DFT results

Boltzmann equation in r²SCAN gives Sr(N3)2 (space group Fddd) an off-diagonal share of the lattice thermal conductivity at 300 K from r2SCAN Boltzmann transport of 25.10 %, a κph anisotropy ratio (max/min, 300 K, r2SCAN-BTE) of 1.51, a lowest principal lattice thermal conductivity at 300 K from the phonon Boltzmann equation with r2SCAN force constants of 1.24 W m⁻¹ K⁻¹, a mean phonon Γ/ω at 300 K (r2SCAN BTE) of 7.72 % and an avg. lattice thermal conductivity (LTC) at 300 K with the r2SCAN meta-GGA of 1.57 W m⁻¹ K⁻¹.